First-principles data

r2SCAN predicts that orthorhombic Sr₂MgSnS₅ [Cmc2₁] has a shortest Sn–S distance of 2.36 Å, a shortest Mg–S distance of 2.44 Å and a shortest Sr–S distance of 2.94 Å.
r2SCAN+rVV10 gives triclinic C₂₆H₁₈Cl₆N₂O₂ [P-1] a shortest C–H distance of 1.08 Å, a shortest C–N distance of 1.31 Å, a shortest C–O distance of 1.36 Å, a closest C–C contact distance of 1.37 Å and a shortest C–Cl distance of 1.77 Å.
r2SCAN+rVV10 predicts that monoclinic Ag(HF₂)₂F₂ [C2/m] has a shortest H–F distance of 1.14 Å and a shortest Ag–F distance of 1.88 Å.
r2SCAN+U gives tetragonal Cs₃MnF₆ [I4/mmm] a shortest Mn–F distance of 1.87 Å and a shortest Cs–F distance of 2.79 Å.
r2SCAN+U gives CaCrGe2O6 [P21/c] a shortest Ge–O distance of 1.71 Å, a shortest Cr–O distance of 2.01 Å and a shortest Ca–O distance of 2.34 Å.
r2SCAN gives La6Mg23Si [Fm-3m] a closest Mg–Mg contact distance of 3.00 Å and a shortest La–Si distance of 3.02 Å.
r2SCAN+U predicts that triclinic Eu₂VF₈ [P-1] has a shortest V–F distance of 1.87 Å and a shortest Eu–F distance of 2.32 Å.
r2SCAN+rVV10 predicts that CaLa2ScTe4 [P2/m] has a shortest Sc–Te distance of 3.01 Å, a shortest Ca–Te distance of 3.08 Å and a shortest La–Te distance of 3.20 Å.